According to r2SCAN with HSE06 band edges, InAlAs2(110) with a Pd overlayer (remark: this method failed a lab check: a barrier's change between two contacts on one III–V crystal; this method failed a lab check: a barrier's change between two nitrides or other such compounds on Si or Ge) has an n-SBH of 0.626 eV and a p-SBH of 0.734 eV.

According to r2SCAN+rVV10, the Pm-3m ScF3(100)/Pm-3m BaZrO3(100) interface has an ideal work of separation (W_sep) of 1.78 J m⁻², a shortest nearest-neighbor distance across the interface of 2.01 Å and an interface dipole Δ of 4.66 eV.

According to r2SCAN+rVV10, 1L-PtSSe/1L-phosphorene has an areal binding energy of 17.8 meV Å⁻², a separation between the two sheets of 3.43 Å and an interface dipole Δ of 0.0172 eV.

According to r2SCAN+rVV10, the P6/mmm LaZn5(10-10)/P21/c La2Si2O7(001) interface (remark: this method failed a lab check: work of separation) has an ideal work of separation (W_sep) of 1.57 J m⁻².

According to r2SCAN+rVV10, the NbTe4I bilayer has an out-of-plane interlayer force constant per unit area of 40.4 GPa/nm, a shear stiffness of 10.8 GPa/nm and an interlayer distance between facing atomic planes of 2.32 Å.

According to r2SCAN+rVV10 with HSE06 band edges, P42/mnm GeO2(100) on a C2/c Bi2Se3O10(11-1) substrate has a valence band offset (film relative to the substrate) of -0.776 eV and a conduction band offset (film relative to the substrate) of -1.72 eV.

According to r2SCAN+rVV10 with HSE06 band edges, I4/mmm K2HgO2(001) on a Pm-3m K3AuO(100) substrate, lattice match 2 has a valence band offset (film relative to the substrate) of -0.844 eV and a conduction band offset (film relative to the substrate) of 1.04 eV.

According to r2SCAN+rVV10 with HSE06 band edges, P-1 HfZrO4(101) [baddeleyite (-101)] on a Pmc21 AlInN2(110) [wurtzite (10-10)] substrate has a valence band offset (film relative to the substrate) of -1.29 eV and a conduction band offset (film relative to the substrate) of 1.56 eV.